First-principles data

CH₃CHC(O)CHC* → CH₃CC(O)CHC* + H* on Ru(0001)
functional: rev-vdW-DF2
C-H distance in the transition state (breaking bond): 1.68 Å
magnitude of the transition state's imaginary frequency (rigid slab): 784 cm-1
net Bader charge on the adsorbate in the transition state: -1.12 e
zero-point correction to the forward barrier: -0.17 eV